compound & system & functional & remark & thermochemical reaction threshold ΔE(0 K) [eV] \\
\hline
gas-phase dissociative electron attachment e⁻ + ZrCl3(OEt) → ZrCl2(OEt)⁻ + Cl & - & CCSD(T)//ωB97X-D3(BJ) & not checked against measurements & 3.98 \\
gas-phase dissociative electron attachment e⁻ + MnCp(CO)(NCMe) → Mn(CO)(NCMe)⁻ + Cp & NCMe: acetonitrile & B2GP-PLYP-D3(BJ)//ωB97X-D3(BJ) & not checked against measurements; a ground state's spin is unsure; spin-contaminated & 2.45 \\
process e⁻ + PCl$_2$(hmds)(g) → PCl$_2$(g) + hmds⁺(g, rearranged) + 2 e⁻ & hmds: bis(trimethylsilyl)amido & PBE0-D3(BJ)//ωB97X-D3(BJ) & not checked against measurements & 9.17 \\
gas-phase ion-pair formation e⁻ + AsMe2(NHtBu) → AsMe2⁻ + NHtBu⁺ (rearranged) + e⁻ & - & PBE0-D3(BJ)//ωB97X-D3(BJ) & not checked against measurements & 6.98 \\
THF-loss channel leading to W(CO)$_4$⁻ in gas-phase DEA to W(CO)$_4$·THF & thf: tetrahydrofuran & r2SCAN-D4//ωB97X-D3(BJ) & not checked against measurements & -0.57 \\
gas-phase dissociative ionization e⁻ + Zr(NMe2)3(O2CH) → Zr(NMe2)3⁺ + O2CH + 2 e⁻ & - & r2SCAN-D4//ωB97X-D3(BJ) & not checked against measurements & 10.49 \\